At the PBEsol level, Sr3Ga3Al2 (space group P21/m) shows an electronic DOS in a window of about ±0.4 eV centered on the Fermi energy of 0.395 states/eV per atom.
According to PET-OMat-S (machine-learned potential), Au2Cs3Br (space group P4/mmm) has a lowest zone-center optical phonon frequency (negative if imaginary) of 22.81 cm⁻¹.
According to EAM (force field), the (100) surface of Pt2Pd2Ni5 (space group C2/m) (10.4 Å film) has a surface energy of 1.92 J m⁻².
According to optPBE-vdW, a (101) slab of Cu2Ba3O6 (space group I4/mmm) (7.7 Å thick layer) (remark: doubtful: it includes the strain energy of another functional's geometry) has a surface energy of 0.73 J m⁻².
At the PET-OMat-S+D3(BJ) (machine-learned potential) level, ZnCd3STe2Se (space group Pm) shows a mean atomic volume of 29.1 Å³/atom.
According to HSE06, the point defect V_Ge⁰ in Ni3PdGeSi3 (space group Pm) (pure-element reservoirs, 32-atom supercell) (remark: doubtful: it includes the strain energy of another functional's geometry) has a defect formation energy of 1.36 eV.
At the N12 level, W2B3 (space group Imm2) shows a mean atomic volume of 9.8 Å³/atom.
At the PBEsol level, the point defect Ir_Cd in wurtzite CdS (space group P6_3mc) (sublattice concentration 1/18) shows a substitution energy of 3.58 eV.
According to PBEsol, the (100) surface of Hf2PdSi2 (space group C2/m) (13.4 Å film) has a surface energy of 2.28 J m⁻².
At the SOGGA level, a (110) slab of CdKRbO2 (space group I4mm) (8.5 Å thick layer) shows a valence band maximum below the vacuum level of 3.97 eV.
At the PBEsol level, a (001) slab of RhTi2 (space group Cmcm) (4.3 Å thick layer) shows an electronic DOS in a window of about ±0.2 eV centered on the Fermi energy of 1.386 states/eV per atom.
At the r²SCAN level, Hf substituting for Y in YRhZn4 (space group F-43m) (1 in 4) (remark: doubtful) shows a total spin moment per cell of 0.333 μB and a max. atomic spin moment ms of 0.059 μB.